r2SCAN on HSE06 geometries gives a pair made of calcium on the gallium site and manganese on the gallium site in hexagonal GaN (charge 0, spin 3/2, about Cs symmetry, nucleus: Ga with 4 N at 1.94 to 1.97 Å, 3.14 Å from the atom with the most spin, mean of 2 alike) a quadrupole coupling eQVzz/h of ⁶⁹Ga of 7.51 MHz and a net spin on the atom (in its Voronoi cell) of 0.006 electrons.